a-Ga-Zn-O (cation ratio Ga:Zn = 2:1), Ga atom (bonded to 4 O; 3.09 Å from the defect) at an O vacancy (charge +2; the missing O was bonded to 2 Ga and 1 Zn; nearest metals Ga at 2.0 Å, Ga at 2.3 Å, Zn at 2.5 Å, Ga at 3.1 Å and Ga at 3.4 Å) by r²SCAN (remark: not checked against measurements; a learned potential made the glass; includes a lasting rearrangement of the glass; without the cell's charged background, about 0.2 eV higher per unit of positive charge; with the core hole its sign may differ) → Ga 1s BE shift (initial state only) vs. mean Ga BE of the defect-free film 0.31 eV, defect-induced initial-state shift in the Ga 1s binding energy of the same atom -0.07 eV
amorphous 1:4:1 indium-gallium-zinc oxide, Ga atom (neighbours O at 1.86, 1.87 and 1.88 Å; H at 1.58 Å; nearest metal Ga at 3.03 Å; 1.58 Å from the defect) at an O vacancy holding one H (charge -1; as H on metal; the missing O was bonded to 1 In and 2 Ga; nearest metals Ga at 1.8 Å, Ga at 2.0 Å, In at 2.5 Å, Zn at 3.3 Å and Ga at 3.4 Å) by r²SCAN (remark: not checked against measurements; a learned potential made the glass; it may ionize in a larger cell; metals trap two of the electrons, and in HSE06 such forms are almost never as stable as charge +1; without the cell's charged background, about 0.2 eV higher per unit of positive charge; with the core hole its sign may differ) → Ga 1s BE shift (initial state only) vs. mean Ga BE of the defect-free film 0.38 eV, defect-induced initial-state shift in the Ga 1s binding energy of the same atom 0.29 eV
amorphous In-Ga oxide (In:Ga = 2:1), Ga atom (bonded to 5 O; 3.84 Å from the defect) at an O vacancy (charge +2; the missing O was bonded to 3 In and 1 Ga; nearest metals Ga at 1.8 Å, In at 2.1 Å, In at 2.1 Å, In at 2.6 Å and Ga at 3.8 Å) by r²SCAN (remark: not checked against measurements; a learned potential made the glass; includes a lasting rearrangement of the glass; without the cell's charged background, about 0.2 eV higher per unit of positive charge; with the core hole its sign may differ) → Ga 1s BE shift (initial state only) vs. mean Ga BE of the defect-free film -0.25 eV, defect-induced initial-state shift in the Ga 1s binding energy of the same atom 0.17 eV
a-In-Ga-O (cation ratio In:Ga = 1:2), Ga atom (bonded to 5 O; 3.29 Å from the defect) at an O vacancy holding one H (charge -1; as H on metal; the missing O was bonded to 1 In and 2 Ga; nearest metals Ga at 1.7 Å, Ga at 1.9 Å, In at 2.2 Å, In at 3.2 Å and Ga at 3.5 Å) by r²SCAN (remark: not checked against measurements; a learned potential made the glass; the structure isn't a minimum in HSE06; metals trap two of the electrons, and in HSE06 such forms are almost never as stable as charge +1; without the cell's charged background, about 0.2 eV higher per unit of positive charge; with the core hole its sign may differ) → Ga 1s BE shift (initial state only) vs. mean Ga BE of the defect-free film 0.01 eV, defect-induced initial-state shift in the Ga 1s binding energy of the same atom 0.01 eV
a-In-Ga-O (cation ratio In:Ga = 1:1), Ga atom (bonded to 4 O; 3.58 Å from the defect) at interstitial H (charge +1; as a hydroxyl; nearest metals Ga at 2.5 Å, In at 2.6 Å, Ga at 2.6 Å, Ga at 2.7 Å and In at 2.8 Å) by r²SCAN (remark: not checked against measurements; a learned potential made the glass; includes a lasting rearrangement of the glass; without the cell's charged background, about 0.2 eV higher per unit of positive charge; with the core hole its sign may differ) → Ga 1s BE shift (initial state only) vs. mean Ga BE of the defect-free film -0.19 eV, defect-induced initial-state shift in the Ga 1s binding energy of the same atom 0.03 eV
amorphous 2:3:1 indium-gallium-zinc oxide, Ga atom (bonded to 4 O; 3.96 Å from the defect) at interstitial H (charge +1; as a hydroxyl; nearest metals Zn at 2.3 Å, Zn at 2.4 Å, Ga at 2.4 Å, Ga at 2.5 Å and In at 3.0 Å) by r²SCAN (remark: not checked against measurements; a learned potential made the glass; without the cell's charged background, about 0.2 eV higher per unit of positive charge; with the core hole its sign may differ) → Ga 1s BE shift (initial state only) vs. mean Ga BE of the defect-free film 0.09 eV, defect-induced initial-state shift in the Ga 1s binding energy of the same atom -0.06 eV
a-In-Ga-O (cation ratio In:Ga = 1:5), Ga atom (bonded to 4 O; to 5 O without the defect; 2.16 Å from the defect) at an O vacancy (charge +2; the missing O was bonded to 3 Ga; nearest metals Ga at 1.9 Å, Ga at 2.2 Å, Ga at 2.8 Å, Ga at 3.0 Å and Ga at 3.3 Å) by r²SCAN (remark: not checked against measurements; a learned potential made the glass; includes a lasting rearrangement of the glass; without the cell's charged background, about 0.2 eV higher per unit of positive charge; with the core hole its sign may differ) → Ga 1s BE shift (initial state only) vs. mean Ga BE of the defect-free film -0.43 eV, defect-induced initial-state shift in the Ga 1s binding energy of the same atom -0.14 eV
amorphous InGaZnO4 with a low mass density of 5.53 g cm⁻³, Ga atom (neighbours O at 1.83, 1.90 and 1.95 Å; H at 1.54 Å; nearest metal Ga at 2.71 Å; 1.54 Å from the defect) at interstitial H (charge -1; as H on metal; nearest metals Ga at 1.5 Å, Ga at 2.7 Å, Ga at 2.8 Å, Ga at 3.2 Å and Zn at 3.3 Å) by r²SCAN (remark: not checked against measurements; a learned potential made the glass; usually not the lowest form at this charge; includes a lasting rearrangement of the glass; without the cell's charged background, about 0.2 eV higher per unit of positive charge; with the core hole its sign may differ) → Ga 1s BE shift (initial state only) vs. mean Ga BE of the defect-free film 0.29 eV, defect-induced initial-state shift in the Ga 1s binding energy of the same atom -0.25 eV